Calculated properties

At the r2SCAN meta-GGA level, Mg2Cr3SbS8 in R-3m shows a bulk modulus K of 76 GPa. At the r2SCAN+rVV10 level, MgPtIn4 in I4/mcm shows a shear elastic modulus of 30 GPa and a modulus of elasticity of 80 GPa.